We ran DD-RSH-CAM on Pt on Cd's site in zinc-blende CdS in F-43m and found that its nearest-neighbour Pt–S distance, charge state +1 is 2.39 Å, its Δr(Pt) from the lattice site, q = +1 is 0.03 Å, its nearest-neighbour Pt–S distance, charge state 0 is 2.40 Å, its Δr(Pt) from the lattice site, q = 0 is 0.26 Å, its nearest-neighbour Pt–S distance, charge state -1 is 2.33 Å and its Δr(Pt) from the lattice site, q = -1 is 0.84 Å. When Pt on Sb's site in stibnite Sb2S3 in Pnma (on the 4c site with 5 S neighbours at a mean 2.70 Å) is calculated with HSE06 hybrid DFT (remark: this charge state isn't settled), the nearest-neighbour Pt–S distance, charge state +2 is 2.34 Å, the Δr(Pt) from the lattice site, q = +2 is 0.43 Å, the nearest-neighbour Pt–S distance, charge state +1 is 2.32 Å, the Δr(Pt) from the lattice site, q = +1 is 0.39 Å, the nearest-neighbour Pt–S distance, charge state -1 is 2.35 Å and the Δr(Pt) from the lattice site, q = -1 is 0.19 Å.